- Ti3O3N2 [#63], absolute temperature 600 K: DFT-r2SCAN lattice thermal conductivity along the a axis 5.3 W/mK, κL along b 4.3 W/mK, lattice thermal conductivity κl in the c direction 5.4 W/mK
- Li10PbSi2O10 [#12]: DFT-r2SCAN total (electronic + ionic) dielectric constant 11.4
- bismuth oxyselenide [#139], electron transport: r2SCAN+SOC (remark: The undoped crystal's own electrons and holes change the coefficient by 10 μV/K or more up to 10¹⁸ per cm³ at 600 K and up to 10¹⁹ at 900 K, and the second set's often at heavier doping and lower temperature too. Those values hang on the gap, and on giving electrons and holes the same relaxation time. r2SCAN usually makes a gap too narrow. HSE06 gives these bands a gap of 0.82 eV) peak thermoelectric power factor per relaxation time at 300 K 4.7 ×10¹⁰ W/(m K² s), peak thermoelectric power factor per relaxation time at 600 K 16 ×10¹⁰ W/(m K² s), peak thermoelectric power factor per relaxation time at 900 K 31 ×10¹⁰ W/(m K² s)
- TmAgTe2 [P-421m], electrons: r2SCAN+SOC (remark: The undoped crystal's own electrons and holes change the coefficient by 10 μV/K or more up to 10¹⁸ per cm³ at 900 K, and the second set's often at heavier doping and lower temperature too. Those values hang on the gap, and on giving electrons and holes the same relaxation time. r2SCAN usually makes a gap too narrow. In the DFT code and without spin-orbit coupling, HSE06 gives these bands a gap of 1.40 eV) peak relaxation-time-normalized power factor at 300 K with S at least 100 μV K⁻¹ in absolute value 8.4 ×10¹⁰ W/(m K² s), peak relaxation-time-normalized power factor at 600 K with S at least 100 μV K⁻¹ in absolute value 31 ×10¹⁰ W/(m K² s)